Simulation summary

With LAK on r²SCAN geometries, we obtain for a Zn atom (bonded to 4 O; 3.95 Å from the defect) at an O vacancy holding two H (charge 0; as two H on metals; the missing O was bonded to 2 In and 2 Zn; nearest metals Zn at 1.8 Å, Zn at 2.0 Å, In at 2.2 Å, Ga at 3.4 Å and Ga at 3.5 Å) in amorphous InGaZnO4 generated with a cooling rate of 270 K/ps (remark: such values missed their lab check; a learned potential made the glass; includes a lasting rearrangement of the glass) a quadrupole coupling C_Q of ⁶⁷Zn of -14.3 MHz.
Calculations on a Zn atom (bonded to 4 O; 3.11 Å from the defect) at interstitial H (charge +1; as a hydroxyl; nearest metals In at 2.5 Å, Zn at 2.7 Å, In at 2.8 Å, Ga at 2.9 Å and In at 3.1 Å) in amorphous 2:1:2 indium-gallium-zinc oxide with HSE06 on r²SCAN geometries (remark: such values missed their lab check; a learned potential made the glass) yield a quadrupole coupling C_Q of ⁶⁷Zn of -10.2 MHz.
With HSE06 on r²SCAN geometries, we obtain for a Zn atom (bonded to 5 O; 3.97 Å from the defect) at interstitial H (charge -1; as a hydroxyl; nearest metals Zn at 2.4 Å, In at 2.6 Å, Zn at 2.6 Å, In at 2.7 Å and Zn at 2.9 Å) in amorphous 5:1:3 indium-gallium-zinc oxide (remark: such values missed their lab check; a learned potential made the glass; it may ionize in a larger cell; metals trap two of the electrons, and in HSE06 such forms are almost never as stable as charge +1; includes a lasting rearrangement of the glass) a quadrupole coupling C_Q of ⁶⁷Zn of -13.1 MHz.
Calculations on a Zn atom (bonded to 3 O; 3.47 Å from the defect) at an O vacancy (charge 0; the missing O was bonded to 1 In, 1 Ga and 2 Zn; nearest metals In at 1.5 Å, Zn at 2.2 Å, Zn at 2.3 Å, Ga at 2.7 Å and Zn at 3.5 Å) in amorphous 1:1:2 indium-gallium-zinc oxide with HSE06 on r²SCAN geometries (remark: such values missed their lab check; a learned potential made the glass) yield a quadrupole coupling C_Q of ⁶⁷Zn of 51.0 MHz.
Calculations on a Zn atom (bonded to 4 O; 2.70 Å from the defect) at interstitial H (charge -1; as H on metal; nearest metals Zn at 1.7 Å, Zn at 1.7 Å, Ga at 2.6 Å, Zn at 2.7 Å and Ga at 3.0 Å) in amorphous 1:3:6 indium-gallium-zinc oxide with r2SCAN meta-GGA (remark: such values missed their lab check; a learned potential made the glass; usually not the lowest form at this charge) yield a quadrupole coupling C_Q of ⁶⁷Zn of 33.3 MHz and a field-gradient asymmetry η of 0.38.
Calculations on a Zn atom (bonded to 4 O; 2.61 Å from the defect) at interstitial H (charge +1; as a hydroxyl; nearest metals Zn at 2.4 Å, In at 2.5 Å, Zn at 2.6 Å, In at 2.6 Å and In at 2.7 Å) in amorphous InZnO_x (In/Zn = 1/1) with r2SCAN meta-GGA (remark: such values missed their lab check; a learned potential made the glass) yield a quadrupole coupling C_Q of ⁶⁷Zn of -9.9 MHz and a field-gradient asymmetry η of 0.87.
With LAK on r²SCAN geometries, we obtain for a Zn atom (bonded to 4 O; 3.03 Å from the defect) at an O vacancy holding two H (charge +2; as one H on metal and a hydroxyl; the missing O was bonded to 1 In and 2 Ga; nearest metals Ga at 1.6 Å, Ga at 2.0 Å, In at 2.6 Å, Ga at 3.2 Å and Ga at 3.3 Å) in amorphous 1:4:1 indium-gallium-zinc oxide (remark: such values missed their lab check; a learned potential made the glass) a quadrupole coupling C_Q of ⁶⁷Zn of 31.4 MHz.
With r2SCAN meta-GGA, we obtain for a Zn atom (bonded to 4 O; 3.60 Å from the defect) at an O vacancy holding one H (charge +1; as H on metal; the missing O was bonded to 3 In and 1 Zn; nearest metals Zn at 1.9 Å, In at 2.2 Å, In at 2.4 Å, In at 2.6 Å and In at 3.5 Å) in amorphous 2:1:1 indium-gallium-zinc oxide (remark: such values missed their lab check; a learned potential made the glass) a quadrupole coupling C_Q of ⁶⁷Zn of 24.0 MHz and a field-gradient asymmetry η of 0.76.
Calculations on a Zn atom (bonded to 4 O at 1.88 to 2.03 Å) in amorphous InZnO_x (In/Zn = 1/2) (quenched sample no. 2, free of defects) with HSE06 on r²SCAN geometries (remark: such values missed their lab check; a learned potential made the glass; the sign means little, as η is near 1) yield a quadrupole coupling C_Q of ⁶⁷Zn of -24.0 MHz.
Calculations on a Zn atom (bonded to 5 O; 3.91 Å from the defect) at an O vacancy holding one H (charge -1; as H on metal; the missing O was bonded to 1 In and 3 Zn; nearest metals In at 1.4 Å, Zn at 1.8 Å, Zn at 2.1 Å, Zn at 2.7 Å and Zn at 3.3 Å) in amorphous InZnO_x (In/Zn = 1/3) with HSE06 on r²SCAN geometries (remark: such values missed their lab check; a learned potential made the glass; it may ionize in a larger cell; metals trap two of the electrons, and in HSE06 such forms are almost never as stable as charge +1) yield a quadrupole coupling C_Q of ⁶⁷Zn of 20.4 MHz.
With HSE06 on r²SCAN geometries, we obtain for a Zn atom (bonded to 4 O; 3.01 Å from the defect) at interstitial H (charge -1; as H on metal; nearest metals In at 1.8 Å, In at 2.0 Å, Zn at 3.0 Å, Zn at 3.0 Å and Zn at 3.2 Å) in amorphous In-Ga-Zn oxide (In:Ga:Zn = 1:1:4) (remark: such values missed their lab check; a learned potential made the glass; usually not the lowest form at this charge; includes a lasting rearrangement of the glass) a quadrupole coupling C_Q of ⁶⁷Zn of 21.6 MHz.
With HSE06 on r²SCAN geometries, we obtain for a Zn atom (bonded to 4 O; 2.77 Å from the defect) at an O vacancy (charge 0; the missing O was bonded to 1 In and 3 Zn; nearest metals In at 1.2 Å, Zn at 2.0 Å, Zn at 2.4 Å, Zn at 2.8 Å and Zn at 3.3 Å) in amorphous 3:1:1 indium-gallium-zinc oxide (remark: such values missed their lab check; a learned potential made the glass) a quadrupole coupling C_Q of ⁶⁷Zn of 26.7 MHz.
Calculations on a Zn atom (bonded to 5 O; to 4 O without the defect; 2.51 Å from the defect) at an O vacancy holding two H (charge +2; as one H on metal and a hydroxyl; the missing O was bonded to 1 Ga and 3 Zn; nearest metals Ga at 1.9 Å, Zn at 1.9 Å, Zn at 2.1 Å, Zn at 2.8 Å and Zn at 3.3 Å) in amorphous GaZnO_x (Ga/Zn = 1/2) with HSE06 on r²SCAN geometries (remark: such values missed their lab check; a learned potential made the glass) yield a quadrupole coupling C_Q of ⁶⁷Zn of 17.2 MHz.
With HSE06 on r²SCAN geometries, we obtain for a Zn atom (bonded to 5 O; to 4 O without the defect; 2.34 Å from the defect) at an O vacancy holding one H (charge -1; as H on metal; the missing O was bonded to 2 In and 2 Zn; nearest metals Zn at 1.8 Å, In at 2.0 Å, Zn at 2.3 Å, In at 2.7 Å and In at 3.7 Å) in amorphous 5:1:6 indium-gallium-zinc oxide (remark: such values missed their lab check; a learned potential made the glass; it may ionize in a larger cell; metals trap two of the electrons, and in HSE06 such forms are almost never as stable as charge +1) a quadrupole coupling C_Q of ⁶⁷Zn of 33.8 MHz.
Calculations on a Zn atom (bonded to 4 O; 3.69 Å from the defect) at an O vacancy (charge +2; the missing O was bonded to 1 Ga and 3 Zn; nearest metals Zn at 2.1 Å, Zn at 2.2 Å, Zn at 2.3 Å, Ga at 2.4 Å and Zn at 3.5 Å) in amorphous GaZnO_x (Ga/Zn = 1/5) with LAK on r²SCAN geometries (remark: such values missed their lab check; a learned potential made the glass; includes a lasting rearrangement of the glass) yield a quadrupole coupling C_Q of ⁶⁷Zn of 20.4 MHz.
With r2SCAN meta-GGA, we obtain for a Zn atom (bonded to 5 O; 3.66 Å from the defect) at interstitial H (charge -1; as a hydroxyl; nearest metals Ga at 2.4 Å, Zn at 2.5 Å, In at 3.1 Å, Ga at 3.4 Å and Zn at 3.7 Å) in amorphous 1:3:2 indium-gallium-zinc oxide (remark: such values missed their lab check; a learned potential made the glass; it may ionize in a larger cell; metals trap two of the electrons, and in HSE06 such forms are almost never as stable as charge +1) a quadrupole coupling C_Q of ⁶⁷Zn of -13.6 MHz and a field-gradient asymmetry η of 0.31.
With LAK on r²SCAN geometries, we obtain for a Zn atom (bonded to 4 O; 2.85 Å from the defect) at interstitial H (charge +1; as a hydroxyl; nearest metals Ga at 2.4 Å, Zn at 2.5 Å, Ga at 2.7 Å, Ga at 2.8 Å and Zn at 2.8 Å) in amorphous Ga-Zn oxide (Ga:Zn = 2:1) (remark: such values missed their lab check; a learned potential made the glass) a quadrupole coupling C_Q of ⁶⁷Zn of 33.5 MHz.
With r2SCAN meta-GGA, we obtain for a Zn atom (bonded to 4 O; 3.67 Å from the defect) at an O vacancy holding one H (charge -1; as H on metal; the missing O was bonded to 3 In; nearest metals In at 1.5 Å, In at 2.2 Å, Ga at 2.5 Å, In at 2.7 Å and In at 3.5 Å) in amorphous In-Ga-Zn oxide (In:Ga:Zn = 3:1:2) (remark: such values missed their lab check; a learned potential made the glass; it may ionize in a larger cell; metals trap two of the electrons, and in HSE06 such forms are almost never as stable as charge +1; includes a lasting rearrangement of the glass) a quadrupole coupling C_Q of ⁶⁷Zn of -12.5 MHz and a field-gradient asymmetry η of 0.87.
Calculations on a Zn atom (bonded to 5 O; 3.00 Å from the defect) at interstitial H (charge -1; as H on metal; nearest metals Zn at 1.7 Å, In at 2.0 Å, In at 2.6 Å, Zn at 3.0 Å and Ga at 3.1 Å) in amorphous 1:2:1 indium-gallium-zinc oxide with r2SCAN meta-GGA (remark: such values missed their lab check; a learned potential made the glass; usually not the lowest form at this charge) yield a quadrupole coupling C_Q of ⁶⁷Zn of -17.9 MHz and a field-gradient asymmetry η of 0.82.